{"compound": "a-InGaZnO4 at a low density of 5.53 g/cm³", "system": "In atom (with a share of the trapped electrons; neighbours O at 2.08, 2.18 and 2.18 Å; nearest metal In at 2.87 Å; 2.18 Å from the defect) at an O vacancy (charge 0; the missing O was bonded to 3 In and 1 Ga; nearest metals In at 2.2 Å, Ga at 2.2 Å, In at 2.4 Å, In at 2.8 Å and In at 3.0 Å)", "method": "DFT-r2SCAN", "remark": "such values missed their lab check, which had only other elements; a learned potential made the glass", "¹¹⁵In NQCC (C_Q) [MHz]": -323, "asymmetry parameter η of the electric field gradient tensor": 0.28}